Relaxed structures from a DFT study of the reaction O-Zr(C5H5)(NMe2)2* + H2 → O-ZrH(C5H5)(NMe2)* + HNMe2 (co-reactant's ligand exchange; following O-H* + ZrCp(NMe2)3 → O-Zr(C5H5)(NMe2)2* + HNMe2; the grafted Zr is bonded to one O of the surface) on α-cristobalite SiO2(101) with 4.9 single silanols per nm²

They can include metastable forms, forms that only their symmetry keeps from distorting, and reference structures, such as a clean host or a free molecule. Many lattices were held, and may come from another functional. Learned potentials proposed many of the starting structures, and made any amorphous part.

A slab (9 C, 32 H, 2 N, 64 O, 32 Si and 1 Zr atoms), relaxed in r2SCAN+rVV10 with the first 40 atoms held:
140
Lattice="12.8567 0 0 -2.0524 12.6918 0 0 0 27.5" pbc="T T F"
H 7.08 2.814 6
H 3.353 5.987 6
H -0.375 9.16 6
H 8.755 12.333 6
H 1.73 0.184 6.474
H 10.859 3.357 6.474
H 7.132 6.53 6.474
H 3.405 9.703 6.474
O 5.86 1.102 7.332
O 2.133 4.275 7.332
O 11.262 7.448 7.332
O 7.535 10.621 7.332
Si 6.589 2.542 7.355
Si 2.862 5.715 7.355
Si -0.866 8.888 7.355
Si 8.264 12.061 7.355
Si 2.254 0.294 7.843
O 9.266 0.518 7.774
Si 11.383 3.467 7.843
O 5.539 3.691 7.774
Si 7.656 6.64 7.843
O 1.812 6.864 7.774
Si 3.929 9.813 7.843
O 10.942 10.037 7.774
O 0 2.816 7.898
O 9.129 5.989 7.898
O 5.402 9.162 7.898
O 1.675 12.335 7.898
Si 5.232 0.017 8.345
O 2.383 1.84 8.29
Si 1.505 3.19 8.345
O 11.512 5.013 8.29
Si 10.634 6.363 8.345
O 7.785 8.186 8.29
Si 6.907 9.536 8.345
O 4.058 11.358 8.29
O 7.806 2.577 8.414
O 4.078 5.75 8.414
O 0.351 8.923 8.414
O 9.48 12.096 8.414
Si 10.775 11.238 8.846
Si 9.11 1.721 8.852
O 10.409 2.679 8.865
Si 5.376 4.891 8.861
O 6.681 5.845 8.867
Si 1.65 8.067 8.859
O 2.957 9.019 8.866
O -0.774 12.188 8.87
O 1.529 3.872 9.799
O 10.673 7.007 9.822
O 6.968 10.164 9.823
O 5.217 0.613 9.855
O 10.515 10.65 10.326
O 8.947 1.158 10.357
O 5.18 4.33 10.369
O 1.453 7.523 10.371
O 0.157 2.133 11.192
Si 0.883 3.585 11.24
O 9.195 5.335 11.207
O 5.478 8.501 11.217
Si 6.277 9.913 11.25
Si 4.61 0.377 11.34
Si 9.99 6.747 11.252
O 1.753 11.666 11.366
O 5.273 11.14 11.541
O -0.184 4.747 11.596
O 8.968 7.95 11.585
O 3.616 1.595 11.722
Si 11.043 10.828 11.841
Si 9.433 1.379 11.888
Si 5.652 4.53 11.911
Si 1.911 7.709 11.917
O -0.357 10.168 11.991
O 10.915 0.796 12.145
O 7.133 3.933 12.143
O 3.394 7.11 12.138
O -1.665 12.391 12.237
Si 12.479 1.119 12.346
O 9.521 2.945 12.279
O 2.063 3.65 12.33
O 5.764 6.098 12.297
O 5.813 0.377 12.428
Si 8.679 4.317 12.365
O 11.14 6.75 12.393
Si 4.94 7.484 12.368
O 2.001 9.251 12.38
O 7.417 9.918 12.399
Si 1.133 10.622 12.451
Si -0.399 5.875 12.74
Si 8.74 9.057 12.745
Si 5.109 12.226 12.735
O 8.393 0.578 12.824
Si 3.333 2.762 12.814
O 0.875 6.865 12.838
O 10.005 10.066 12.833
O 4.629 3.739 12.887
O -0.081 1.813 13.793
O 8.908 5.042 13.814
O 5.157 8.213 13.818
O 1.147 11.269 13.915
H 0.868 1.897 14.017
H 9.817 4.996 14.149
H 4.924 10.479 14.105
O 2.809 2.188 14.228
O -0.752 5.151 14.161
H 8.674 7.373 14.213
H 6.066 8.209 14.152
O 8.43 8.307 14.16
O 5.016 11.44 14.151
H -0.398 4.262 14.292
H 10.787 11.658 14.605
H 3.215 1.537 14.892
H 5.41 0.062 15.054
H 5.423 1.775 15.457
C -1.676 11.588 15.606
H 3.528 9.168 15.697
C 5.187 0.773 15.85
H 11.326 9.387 15.928
H 3.445 10.921 15.891
Zr 0.805 11.491 15.882
N 3.779 0.693 16.247
H 0.59 1.029 16.192
C -1.402 10.39 16.314
C 3.196 9.97 16.374
C -1.359 12.676 16.45
H 5.871 0.578 16.688
H 1.865 7.771 16.656
N 1.775 9.87 16.664
H 3.833 2.711 16.861
C 3.507 1.73 17.237
C 1.473 8.594 17.272
H 3.802 9.917 17.292
H 0.398 8.444 17.371
H 2.441 1.799 17.455
C -0.928 10.747 17.6
C -0.898 12.154 17.683
H 4.044 1.545 18.179
H 1.931 8.499 18.269
H -0.621 10.068 18.38
H 1.486 0.035 18.538

A slab (7 C, 27 H, 1 N, 64 O, 32 Si and 1 Zr atoms), relaxed in r2SCAN+rVV10 with the first 40 atoms held:
132
Lattice="12.8567 0 0 -2.0524 12.6918 0 0 0 27.5" pbc="T T F"
H 7.08 2.814 6
H 3.353 5.987 6
H -0.375 9.16 6
H 8.755 12.333 6
H 1.73 0.184 6.474
H 10.859 3.357 6.474
H 7.132 6.53 6.474
H 3.405 9.703 6.474
O 5.86 1.102 7.332
O 2.133 4.275 7.332
O 11.262 7.448 7.332
O 7.535 10.621 7.332
Si 6.589 2.542 7.355
Si 2.862 5.715 7.355
Si -0.866 8.888 7.355
Si 8.264 12.061 7.355
Si 2.254 0.294 7.843
O 9.266 0.518 7.774
Si 11.383 3.467 7.843
O 5.539 3.691 7.774
Si 7.656 6.64 7.843
O 1.812 6.864 7.774
Si 3.929 9.813 7.843
O 10.942 10.037 7.774
O 0 2.816 7.898
O 9.129 5.989 7.898
O 5.402 9.162 7.898
O 1.675 12.335 7.898
Si 5.232 0.017 8.345
O 2.383 1.84 8.29
Si 1.505 3.19 8.345
O 11.512 5.013 8.29
Si 10.634 6.363 8.345
O 7.785 8.186 8.29
Si 6.907 9.536 8.345
O 4.058 11.358 8.29
O 7.806 2.577 8.414
O 4.078 5.75 8.414
O 0.351 8.923 8.414
O 9.48 12.096 8.414
Si 5.382 4.895 8.849
Si 10.775 11.24 8.845
Si 9.105 1.719 8.852
O 10.41 2.672 8.866
O 6.682 5.851 8.864
Si 1.65 8.065 8.856
O 2.954 9.019 8.866
O -0.773 12.188 8.87
O 1.533 3.794 9.841
O 10.689 7.014 9.818
O 6.959 10.181 9.818
O 5.222 0.611 9.855
O 8.898 1.153 10.349
O 5.213 4.328 10.349
O 10.51 10.665 10.329
O 1.455 7.493 10.356
O 9.313 5.255 11.185
O 5.475 8.507 11.185
Si 6.282 9.91 11.25
Si 4.623 0.382 11.344
O 0.161 2.083 11.306
Si 0.916 3.517 11.304
Si 10.035 6.702 11.251
O 1.751 11.676 11.362
O -0.131 4.706 11.643
O 8.957 7.851 11.599
O 5.278 11.119 11.591
O 3.642 1.609 11.731
Si 11.051 10.779 11.843
Si 9.429 1.319 11.87
Si 5.73 4.559 11.867
Si 1.948 7.677 11.89
O -0.338 10.125 11.94
O 10.9 0.673 12.022
O 7.201 3.935 12.09
O 3.429 7.068 12.092
O 5.85 6.128 12.24
O 9.568 2.874 12.293
Si 8.753 4.265 12.348
Si 4.967 7.476 12.335
O 2.044 9.23 12.32
O -1.668 12.316 12.341
O 5.818 0.369 12.436
Si 12.429 1.029 12.394
O 2.081 3.574 12.42
O 11.194 6.741 12.381
O 7.441 9.874 12.379
Si 1.152 10.581 12.399
Si 8.74 8.984 12.734
O 8.403 0.544 12.843
Si 3.442 2.788 12.834
O 4.691 3.81 12.836
Si -0.353 5.862 12.754
O 0.92 6.855 12.84
O 10.031 9.961 12.804
Si 5.1 12.211 12.778
O 8.97 5.005 13.79
O 5.148 8.194 13.791
O 12.571 1.69 13.873
O 1.143 11.176 13.891
H 9.873 4.959 14.141
H 6.048 8.194 14.148
O -0.721 5.181 14.191
H 8.675 7.343 14.248
O 8.418 8.271 14.163
H 4.812 10.509 14.182
O 4.987 11.459 14.208
O 3.35 2.254 14.351
H -0.324 4.321 14.379
H 0.329 1.252 14.497
H 2.585 1.733 14.665
H -1.081 9.016 14.74
H 10.173 11.159 14.918
H 4.431 0.362 15.316
H 1.612 0.677 15.381
C -1.166 9.678 15.593
C 10.845 10.806 15.687
Zr 0.367 11.631 15.66
H 3.737 12.312 16.152
C 4.809 0.081 16.315
C -0.434 9.583 16.807
H 4.928 1.027 16.859
H 0.301 8.826 17.046
C -1.817 11.399 16.959
N 1.838 11.871 17.008
H 10.542 12.288 17.322
C -0.856 10.639 17.654
H 3.357 10.98 18.153
C 2.362 11.431 18.276
H -0.487 10.846 18.648
H 1.707 10.688 18.731
H 2.471 12.273 18.975

A slab (7 C, 27 H, 1 N, 64 O, 32 Si and 1 Zr atoms), relaxed in r2SCAN+rVV10 with the first 40 atoms held:
132
Lattice="12.8567 0 0 -2.0524 12.6918 0 0 0 27.5" pbc="T T F"
H 7.08 2.814 6
H 3.353 5.987 6
H -0.375 9.16 6
H 8.755 12.333 6
H 1.73 0.184 6.474
H 10.859 3.357 6.474
H 7.132 6.53 6.474
H 3.405 9.703 6.474
O 5.86 1.102 7.332
O 2.133 4.275 7.332
O 11.262 7.448 7.332
O 7.535 10.621 7.332
Si 6.589 2.542 7.355
Si 2.862 5.715 7.355
Si -0.866 8.888 7.355
Si 8.264 12.061 7.355
Si 2.254 0.294 7.843
O 9.266 0.518 7.774
Si 11.383 3.467 7.843
O 5.539 3.691 7.774
Si 7.656 6.64 7.843
O 1.812 6.864 7.774
Si 3.929 9.813 7.843
O 10.942 10.037 7.774
O 0 2.816 7.898
O 9.129 5.989 7.898
O 5.402 9.162 7.898
O 1.675 12.335 7.898
Si 5.232 0.017 8.345
O 2.383 1.84 8.29
Si 1.505 3.19 8.345
O 11.512 5.013 8.29
Si 10.634 6.363 8.345
O 7.785 8.186 8.29
Si 6.907 9.536 8.345
O 4.058 11.358 8.29
O 7.806 2.577 8.414
O 4.078 5.75 8.414
O 0.351 8.923 8.414
O 9.48 12.096 8.414
Si 10.775 11.238 8.849
Si 9.109 1.72 8.853
O 10.409 2.678 8.865
Si 5.377 4.892 8.858
O 6.681 5.847 8.866
Si 1.649 8.064 8.853
O 2.954 9.018 8.867
O -0.773 12.188 8.868
O 5.226 0.623 9.848
O 1.54 3.856 9.809
O 10.674 7.01 9.82
O 6.951 10.169 9.825
O 1.446 7.475 10.345
O 10.52 10.666 10.336
O 8.939 1.154 10.356
O 5.188 4.334 10.366
O 0.162 2.117 11.194
Si 0.891 3.565 11.249
O 9.219 5.326 11.207
O 5.485 8.502 11.227
Si 4.619 0.384 11.33
Si 10.005 6.742 11.257
Si 6.281 9.916 11.264
O 1.769 11.668 11.343
O -0.172 4.73 11.604
O 8.982 7.94 11.602
O 5.274 11.131 11.59
O 3.617 1.595 11.711
Si 9.436 1.367 11.885
Si 5.675 4.533 11.902
Si 1.927 7.665 11.88
Si 11.06 10.832 11.85
O -0.336 10.168 11.97
O 10.916 0.768 12.12
O 7.153 3.926 12.125
O 3.409 7.062 12.096
Si 12.473 1.108 12.347
O 9.539 2.932 12.274
O 5.795 6.099 12.294
O 2.038 9.219 12.29
O -1.645 12.391 12.263
O 5.815 0.399 12.421
O 2.058 3.619 12.359
Si 8.698 4.306 12.361
O 11.163 6.745 12.388
Si 4.943 7.469 12.358
O 7.436 9.916 12.398
Si 1.172 10.584 12.396
Si -0.384 5.864 12.743
O 8.399 0.577 12.834
Si 3.36 2.762 12.808
O 0.897 6.85 12.83
Si 8.759 9.057 12.754
O 10.028 10.061 12.838
Si 5.098 12.243 12.762
O 4.643 3.748 12.87
O -0.14 1.829 13.793
O 8.919 5.027 13.812
O 5.105 8.192 13.819
O 1.241 11.159 13.887
H 0.79 1.91 14.07
O 2.886 2.178 14.243
H 9.823 4.977 14.159
O -0.735 5.15 14.168
H 8.703 7.395 14.248
H 5.997 8.179 14.195
O 8.45 8.326 14.178
H 4.873 10.535 14.16
O 4.966 11.496 14.196
H -0.405 4.252 14.296
H 3.379 1.572 14.837
H 10.669 11.569 14.912
H -0.752 12.596 14.982
H 3.265 9.06 15.356
C -1.468 12.027 15.604
Zr 1.146 11.31 15.863
H 3.624 0.473 16.091
H 0.064 0.081 16.218
C 2.881 9.568 16.232
N -0.774 11.035 16.41
H 4.23 11.328 16.436
H 10.461 9.7 16.485
H 1.13 8.304 16.801
C 3.4 10.749 16.813
C 1.752 9.168 16.996
C 11.177 10.197 17.156
H -1.131 9.427 17.699
H 10.593 10.783 17.881
C 2.601 11.074 17.936
C 1.591 10.095 18.054
H 2.733 11.935 18.576
H 0.812 10.076 18.803

A slab (7 C, 27 H, 1 N, 64 O, 32 Si and 1 Zr atoms), relaxed in r2SCAN+rVV10 with the first 40 atoms held:
132
Lattice="12.8567 0 0 -2.0524 12.6918 0 0 0 27.5" pbc="T T F"
H 7.08 2.814 6
H 3.353 5.987 6
H -0.375 9.16 6
H 8.755 12.333 6
H 1.73 0.184 6.474
H 10.859 3.357 6.474
H 7.132 6.53 6.474
H 3.405 9.703 6.474
O 5.86 1.102 7.332
O 2.133 4.275 7.332
O 11.262 7.448 7.332
O 7.535 10.621 7.332
Si 6.589 2.542 7.355
Si 2.862 5.715 7.355
Si -0.866 8.888 7.355
Si 8.264 12.061 7.355
Si 2.254 0.294 7.843
O 9.266 0.518 7.774
Si 11.383 3.467 7.843
O 5.539 3.691 7.774
Si 7.656 6.64 7.843
O 1.812 6.864 7.774
Si 3.929 9.813 7.843
O 10.942 10.037 7.774
O 0 2.816 7.898
O 9.129 5.989 7.898
O 5.402 9.162 7.898
O 1.675 12.335 7.898
Si 5.232 0.017 8.345
O 2.383 1.84 8.29
Si 1.505 3.19 8.345
O 11.512 5.013 8.29
Si 10.634 6.363 8.345
O 7.785 8.186 8.29
Si 6.907 9.536 8.345
O 4.058 11.358 8.29
O 7.806 2.577 8.414
O 4.078 5.75 8.414
O 0.351 8.923 8.414
O 9.48 12.096 8.414
Si 5.381 4.895 8.85
Si 10.774 11.24 8.844
Si 9.105 1.719 8.852
O 10.41 2.672 8.866
O 6.683 5.851 8.864
Si 1.65 8.065 8.856
O 2.954 9.019 8.866
O -0.773 12.188 8.87
O 1.531 3.792 9.843
O 10.687 7.013 9.818
O 6.96 10.179 9.819
O 5.224 0.615 9.854
O 8.902 1.15 10.349
O 10.507 10.664 10.328
O 5.211 4.332 10.352
O 1.457 7.491 10.355
O 9.31 5.258 11.189
O 5.478 8.504 11.19
Si 6.283 9.909 11.25
Si 4.621 0.381 11.34
O 0.151 2.09 11.312
Si 0.914 3.521 11.306
Si 10.033 6.704 11.252
O 1.746 11.675 11.345
O -0.129 4.714 11.644
O 8.958 7.856 11.601
O 5.276 11.118 11.585
O 3.639 1.606 11.728
Si 11.05 10.78 11.84
Si 9.428 1.319 11.871
Si 5.727 4.558 11.871
Si 1.948 7.679 11.889
O -0.34 10.123 11.933
O 10.898 0.673 12.033
O 7.199 3.935 12.091
O 3.428 7.07 12.097
O 9.566 2.875 12.291
Si 8.751 4.265 12.35
O 5.845 6.126 12.251
Si 4.966 7.477 12.341
O 2.046 9.234 12.311
O -1.666 12.319 12.333
O 5.811 0.362 12.436
Si 12.43 1.029 12.397
O 2.079 3.574 12.422
O 11.192 6.744 12.384
O 7.441 9.878 12.38
Si 1.151 10.583 12.386
Si 8.741 8.989 12.736
O 8.397 0.545 12.839
Si 3.439 2.784 12.833
O 4.69 3.803 12.837
Si -0.353 5.868 12.756
O 0.919 6.864 12.841
O 10.03 9.968 12.806
Si 5.097 12.209 12.774
O 8.968 5 13.794
O 5.144 8.201 13.796
O 12.582 1.683 13.879
O 1.146 11.185 13.874
H 9.871 4.954 14.145
O -0.718 5.188 14.194
H 6.043 8.198 14.156
O 8.417 8.28 14.166
H 4.818 10.5 14.173
O 4.991 11.451 14.202
O 3.344 2.245 14.349
H 8.682 7.355 14.258
H -0.307 4.337 14.39
H 0.316 1.227 14.51
H -1.067 9.004 14.634
H 2.581 1.722 14.66
H 10.178 11.116 14.997
H 4.364 0.414 15.393
H 1.616 0.628 15.43
C -1.126 9.612 15.528
C 10.88 10.724 15.719
Zr 0.392 11.577 15.664
H 3.744 12.329 16.054
C 4.814 0.035 16.329
C -0.352 9.45 16.708
H 0.395 8.685 16.874
H 4.932 0.919 16.969
C -1.741 11.242 17.017
N 1.918 11.715 16.961
H 10.627 12.104 17.451
C -0.749 10.45 17.631
H 3.516 10.693 17.86
C 2.536 11.121 18.118
H 1.913 10.322 18.522
H -0.342 10.601 18.62
H 2.704 11.865 18.911

A slab (7 C, 27 H, 1 N, 64 O, 32 Si and 1 Zr atoms), relaxed in r2SCAN+rVV10 with the first 40 atoms held:
132
Lattice="12.8567 0 0 -2.0524 12.6918 0 0 0 27.5" pbc="T T F"
H 7.08 2.814 6
H 3.353 5.987 6
H -0.375 9.16 6
H 8.755 12.333 6
H 1.73 0.184 6.474
H 10.859 3.357 6.474
H 7.132 6.53 6.474
H 3.405 9.703 6.474
O 5.86 1.102 7.332
O 2.133 4.275 7.332
O 11.262 7.448 7.332
O 7.535 10.621 7.332
Si 6.589 2.542 7.355
Si 2.862 5.715 7.355
Si -0.866 8.888 7.355
Si 8.264 12.061 7.355
Si 2.254 0.294 7.843
O 9.266 0.518 7.774
Si 11.383 3.467 7.843
O 5.539 3.691 7.774
Si 7.656 6.64 7.843
O 1.812 6.864 7.774
Si 3.929 9.813 7.843
O 10.942 10.037 7.774
O 0 2.816 7.898
O 9.129 5.989 7.898
O 5.402 9.162 7.898
O 1.675 12.335 7.898
Si 5.232 0.017 8.345
O 2.383 1.84 8.29
Si 1.505 3.19 8.345
O 11.512 5.013 8.29
Si 10.634 6.363 8.345
O 7.785 8.186 8.29
Si 6.907 9.536 8.345
O 4.058 11.358 8.29
O 7.806 2.577 8.414
O 4.078 5.75 8.414
O 0.351 8.923 8.414
O 9.48 12.096 8.414
Si 10.776 11.238 8.848
Si 9.109 1.721 8.852
O 10.409 2.678 8.866
Si 5.377 4.892 8.858
O 6.681 5.847 8.866
Si 1.649 8.064 8.853
O 2.954 9.019 8.868
O -0.773 12.188 8.869
O 5.224 0.623 9.849
O 1.539 3.859 9.807
O 10.672 7.009 9.821
O 6.952 10.168 9.825
O 1.445 7.477 10.346
O 10.523 10.665 10.336
O 8.938 1.154 10.355
O 5.189 4.333 10.367
O 0.158 2.12 11.19
Si 0.887 3.569 11.245
O 9.212 5.331 11.211
O 5.48 8.505 11.229
Si 4.616 0.384 11.331
Si 10.001 6.745 11.257
Si 6.278 9.918 11.262
O 1.763 11.669 11.342
O -0.177 4.733 11.599
O 8.98 7.946 11.601
O 5.272 11.136 11.582
O 3.614 1.596 11.712
Si 9.433 1.369 11.884
Si 5.672 4.534 11.903
Si 1.924 7.667 11.881
Si 11.057 10.837 11.852
O -0.34 10.171 11.982
O 10.913 0.771 12.123
O 7.149 3.928 12.133
O 3.406 7.064 12.1
Si 12.47 1.112 12.345
O 9.537 2.935 12.271
O 5.791 6.102 12.295
O 2.033 9.22 12.294
O -1.648 12.396 12.261
O 5.81 0.397 12.423
O 2.055 3.624 12.354
Si 8.695 4.308 12.365
O 11.158 6.748 12.389
Si 4.94 7.472 12.361
O 7.43 9.918 12.4
Si 1.171 10.588 12.399
Si -0.388 5.865 12.741
O 8.395 0.58 12.833
Si 3.353 2.765 12.807
O 0.892 6.85 12.83
Si 8.755 9.061 12.754
O 10.021 10.069 12.838
Si 5.096 12.243 12.758
O 4.639 3.75 12.871
O -0.139 1.837 13.789
O 8.922 5.025 13.816
O 5.105 8.194 13.821
O 1.25 11.167 13.889
H 0.791 1.92 14.063
H 4.876 10.529 14.149
O 2.871 2.185 14.24
H 9.829 4.977 14.156
O -0.74 5.147 14.163
H 5.999 8.182 14.193
O 8.446 8.329 14.177
O 4.97 11.489 14.189
H -0.411 4.248 14.287
H 8.711 7.403 14.252
H 3.358 1.581 14.845
H 10.676 11.544 14.911
H -0.762 12.597 14.947
H 3.27 9.091 15.434
C -1.468 12.035 15.587
Zr 1.157 11.359 15.862
H 3.609 0.529 16.068
H 0.052 0.098 16.18
C 2.893 9.636 16.291
N -0.757 11.08 16.422
H 4.243 11.403 16.407
H 10.493 9.73 16.55
C 3.416 10.841 16.817
H 1.145 8.399 16.927
C 1.77 9.27 17.079
C -1.649 10.257 17.2
H -1.089 9.512 17.766
H 10.621 10.862 17.907
C 2.625 11.214 17.931
C 1.615 10.242 18.098
H 2.762 12.103 18.53
H 0.84 10.257 18.851

A slab (7 C, 27 H, 1 N, 64 O, 32 Si and 1 Zr atoms), relaxed in r2SCAN+rVV10 with the first 40 atoms held:
132
Lattice="12.8567 0 0 -2.0524 12.6918 0 0 0 27.5" pbc="T T F"
H 7.08 2.814 6
H 3.353 5.987 6
H -0.375 9.16 6
H 8.755 12.333 6
H 1.73 0.184 6.474
H 10.859 3.357 6.474
H 7.132 6.53 6.474
H 3.405 9.703 6.474
O 5.86 1.102 7.332
O 2.133 4.275 7.332
O 11.262 7.448 7.332
O 7.535 10.621 7.332
Si 6.589 2.542 7.355
Si 2.862 5.715 7.355
Si -0.866 8.888 7.355
Si 8.264 12.061 7.355
Si 2.254 0.294 7.843
O 9.266 0.518 7.774
Si 11.383 3.467 7.843
O 5.539 3.691 7.774
Si 7.656 6.64 7.843
O 1.812 6.864 7.774
Si 3.929 9.813 7.843
O 10.942 10.037 7.774
O 0 2.816 7.898
O 9.129 5.989 7.898
O 5.402 9.162 7.898
O 1.675 12.335 7.898
Si 5.232 0.017 8.345
O 2.383 1.84 8.29
Si 1.505 3.19 8.345
O 11.512 5.013 8.29
Si 10.634 6.363 8.345
O 7.785 8.186 8.29
Si 6.907 9.536 8.345
O 4.058 11.358 8.29
O 7.806 2.577 8.414
O 4.078 5.75 8.414
O 0.351 8.923 8.414
O 9.48 12.096 8.414
Si 10.777 11.24 8.848
Si 9.105 1.718 8.853
O 10.407 2.675 8.866
Si 5.376 4.893 8.854
O 6.682 5.845 8.867
Si 1.65 8.069 8.858
O 2.958 9.016 8.865
O -0.774 12.192 8.867
O 5.299 0.645 9.83
O 1.547 3.816 9.832
O 10.628 6.975 9.842
O 6.955 10.16 9.825
O 8.913 1.132 10.346
O 10.542 10.673 10.34
O 5.159 4.333 10.354
O 1.434 7.542 10.371
Si 4.598 0.358 11.25
O 0.02 2.152 11.178
O 1.771 11.63 11.157
Si 0.853 3.544 11.257
O 9.155 5.358 11.315
Si 9.977 6.757 11.303
O 5.48 8.51 11.264
Si 6.284 9.919 11.265
O 3.583 1.575 11.56
O -0.133 4.772 11.603
O 5.271 11.143 11.55
O 8.997 7.99 11.654
Si 9.361 1.348 11.886
Si 5.613 4.518 11.896
Si 1.913 7.731 11.91
Si 11.061 10.878 11.857
O -0.33 10.24 12.028
O 7.078 3.878 12.125
O 3.386 7.106 12.101
O 10.833 0.733 12.153
O -1.671 12.447 12.246
Si 12.381 1.121 12.333
O 9.472 2.916 12.254
O 5.726 6.073 12.323
Si 1.195 10.675 12.347
O 5.713 0.335 12.435
O 1.971 3.459 12.425
Si 8.616 4.28 12.404
O 11.154 6.729 12.412
Si 4.931 7.476 12.393
O 2.022 9.281 12.366
O 7.432 9.945 12.399
O 8.301 0.573 12.831
Si 3.337 2.643 12.759
O 4.561 3.711 12.829
Si -0.367 5.885 12.76
Si 8.77 9.123 12.799
Si 5.028 12.197 12.752
O 0.877 6.915 12.85
O 10.038 10.127 12.855
O 1.334 11.506 13.716
O -0.227 1.838 13.789
O 8.728 4.872 13.912
O 5.212 8.103 13.869
H 0.714 1.94 14.001
H 5.022 9.042 14.015
O 3.152 1.854 14.147
O 4.887 11.349 14.124
H 5.866 2.134 14.245
H -0.524 4.181 14.188
O -0.626 5.141 14.185
H 9.58 5.219 14.199
O 8.607 8.482 14.275
H 7.743 8.099 14.468
H 4.144 11.564 14.75
Zr 3.514 0.134 15.189
H -1.362 11.437 15.183
H 6.862 1.106 15.303
C 6.208 1.979 15.266
H 6.781 2.859 15.579
H 3.077 11.944 15.701
C -0.713 11.831 15.955
H 0.681 1.262 16.118
N 5.059 1.743 16.172
H 4.497 2.593 16.163
C 1.348 0.472 16.434
H 0.565 10.083 16.466
C 0.291 11.114 16.643
C 2.361 0.577 17.413
C 5.571 1.526 17.536
C 0.932 12.001 17.539
H 6.103 0.573 17.555
H 6.262 2.325 17.827
H 2.599 1.472 17.972
H 1.751 11.75 18.197
H 4.753 1.485 18.252
